First-principles data

the reaction CF3* → CF2* + F* on Ir(111)
functional: harmonic transition-state theory on optB88-vdW//rev-vdW-DF2
remark: the same calculation in rev-vdW-DF2 missed its lab check on barriers
log10 of the forward rate constant in s⁻¹ at 200 °C: 9.3
log10 of the forward rate constant in s⁻¹ at 300 °C: 9.8
log10 of the forward rate constant in s⁻¹ at 400 °C: 10.2
base-10 logarithm of the per-site reverse rate constant in s⁻¹ at 300 °C and unit coverages: 10.9